rev-vdW-DF2 run on Rh_5/m-ZrO2(-111) (clean surface), non-reacted adsorption configuration (remark: the same calculation in r2SCAN+rVV10 missed its lab check) finished: E(heaped or upright) − E(flat-lying) = -1.62 eV
RPBE run on Nb4/Al(111), non-reacted adsorption configuration (remark: the same calculation in r2SCAN+rVV10 missed its lab check; rests on an intact structure that is metastable against reacting with the surface) finished: E(heaped or upright) − E(flat-lying) = 0.78 eV
r²SCAN+rVV10 run on supported Cu5 cluster on low-cristobalite SiO2(101) covered with OSiMe3 at 2.4 groups/nm² and OH at 2.4 groups/nm², non-reacted adsorption configuration (remark: this method missed its lab check; may include a change of the surface itself; an atom lies within the surface; the flat form isn't level) finished: E(heaped or upright) − E(flat-lying) = -0.42 eV
PBEsol run on Nb_3 cluster on the clean GaAs(110) surface, non-reacted adsorption configuration (remark: the same calculation in r2SCAN+rVV10 missed its lab check; an atom lies within the surface; the two forms lie at unlike depths, so it's no preference of shape; the heaped form may be barely stable, or a saddle; the flat form isn't level) finished: E(heaped or upright) − E(flat-lying) = 2.59 eV
PBEsol run on Zn_3 on O-terminated TiN(111), O filling every site of the next N layer, non-reacted adsorption configuration (remark: the same calculation in r2SCAN+rVV10 missed its lab check; the heaped form may be barely stable, or a saddle; an idealized termination; the flat form isn't level) finished: E(heaped or upright) − E(flat-lying) = 0.90 eV
r²SCAN+rVV10 run on Nb5/Ti(0001), non-reacted adsorption configuration (remark: this method missed its lab check; the slab's magnetism may be an artefact) finished: E(heaped or upright) − E(flat-lying) = 0.75 eV
PBEsol run on a 4-atom Ti cluster on monolayer MoSe2, unreacted with the surface (remark: the same calculation in r2SCAN+rVV10 missed its lab check; rests on an intact structure that is metastable against reacting with the surface) finished: E(heaped or upright) − E(flat-lying) = -0.18 eV
RPBE run on a 4-atom Pd cluster on bare cubic TaN(100), distorted, unreacted with the surface (remark: the same calculation in r2SCAN+rVV10 missed its lab check; a soft, vacancy-free slab, unlike the real crystal) finished: E(heaped or upright) − E(flat-lying) = 0.45 eV
r²SCAN+rVV10 run on Zn_2 cluster on a 1T-PtSe2 monolayer, non-reacted adsorption configuration (remark: this method missed its lab check) finished: E(heaped or upright) − E(flat-lying) = 0.32 eV
r²SCAN+rVV10 run on Rh_2/m-HfO2(-111) with 2.3 terminal OH/nm² and 2.3 bridging OH/nm², non-reacted adsorption configuration (remark: this method missed its lab check; rests on an intact structure that is metastable against reacting with the surface) finished: E(heaped or upright) − E(flat-lying) = 1.23 eV
RPBE run on cluster of 6 Al atoms on bare CoSi2(111) ending in Si-Co-Si, non-reacted adsorption configuration (remark: the same calculation in r2SCAN+rVV10 missed its lab check; a larger cell may hold a lower, longer shape) finished: E(heaped or upright) − E(flat-lying) = 0.89 eV